Simulation summary

r²SCAN predicts that ordered Zr0.5Ti0.5Zn (P4/mmm) has a hyperbolic bandwidth of 0.00 eV, a C* (CIE L*C*h) of 3, a perceptual lightness L* of 78, an a* value of 3, a b* value of 2 and a smallest eigenvalue of the plasma frequency tensor of 1.71 eV.
r²SCAN+U+rVV10 predicts that the zinc manganese chloride ZnMnCl4 (R-3m) has a volume per atom of 21.8 Å³ per atom.
Boltzmann equation in PET-OMat, on a structure that the potential relaxed and DFT didn't predicts that the copper nickel manganese oxide CuNiMnO4 (Imma) (temperature: 300) (remark: without scattering by spins) has a MLIP-based phonon thermal conductivity in the b direction at room temperature from Boltzmann transport theory of 7.56 W/m-K and a MLIP-based BTE lattice thermal conductivity along c at room temperature of 6.55 W/m-K.
r²SCAN+rVV10 predicts that Lu3InS6 (Cmc21) has a mass density of 6.22 g/cc, an energy relative to competing phases of 36 meV atom⁻¹ and a cohesive energy of the solid of 5.37 eV atom⁻¹.
r²SCAN predicts that the bismuth iron oxide Bi3FeO7 (P2_1) has a calculated band gap Eg of 0.59 eV.
r²SCAN predicts that a (131) slab of Fe-Pd compound Fe5Pd (Cmmm) has a surface formation energy of 2.17 J/m².
r²SCAN+rVV10 gives the silver magnesium gallium selenide AgMgGaSe3 (Cm) a mass density of 4.84 g/cc, an energy relative to competing phases of 35 meV atom⁻¹ and a cohesive energy of the solid of 3.48 eV atom⁻¹.
r²SCANh, of the electrons alone, at long wavelengths predicts that ZnAlSbTe (R3m) has a n_max − n_min of 0.028 and a refractive index (RI) of 2.925.
PBEsol gives the scandium iridium boride ScIr3B2 (P6/mmm) a mass density of 14.01 g/cc, an energy relative to competing phases of 58 meV atom⁻¹ and a total density of states (TDOS) at EF of 0.27 per eV per atom.
r²SCAN gives Sc4Zr3O12 (P-1) a bulk modulus B of 193 GPa.
r²SCAN gives the (110) surface of IrGa4Al (I4/mcm) a surface formation energy of 0.97 J/m².
r²SCAN gives the strontium tantalum oxide Sr3Ta2O7 (I4/mmm) a heat of formation of -3.10 eV atom⁻¹.
r²SCAN+U gives CaCu3Fe2Sb2O12 (Pn-3) a phonon mean free path at 50% cumulative lattice thermal conductivity at room temperature (BTE, r2SCAN+U) of 64.0 nm and a four-phonon contribution to the total scattering rate of heat-carrying phonons at room temperature (BTE, r2SCAN+U) of 5.7 %.
r²SCAN's harmonic phonons, and in part a learned potential's expansion of a structure that it relaxed and DFT didn't gives B3 BeTe a zero-point renormalization of the band gap (r2SCAN phonons) of -82 meV, a band-gap shift ΔEg at room temperature from the static-lattice value, using r2SCAN phonons of -127 meV and a band gap temperature coefficient near 300 K (r2SCAN phonons) of -0.250 meV/K.
r²SCAN predicts that the scandium silicide ScSi2 (Cmcm) has a net spin moment of 0.00 Bohr magnetons per atom.
Eliashberg theory (on r²SCAN's linear response, with PBEsol's spin-orbit correction) predicts that the rhodium copper antimonide Rh3Cu2Sb (P-3m1) has an electronic heat capacity coefficient calculated with r2SCAN, after any correction for spin-orbit interaction of 10.45 mJ/(mol K²), an anisotropic Eliashberg Tc (r2SCAN, with any spin-orbit correction) of 0.0 K, a λep of 0.16, a r2SCAN-based isotropic Migdal–Eliashberg critical temperature corrected for spin-orbit interaction where applicable of 0.0 K, a r2SCAN λ⟨ω²⟩ with spin-orbit correction where applied of 45 meV² and a logarithmically averaged phonon energy ħω_log of 13.2 meV.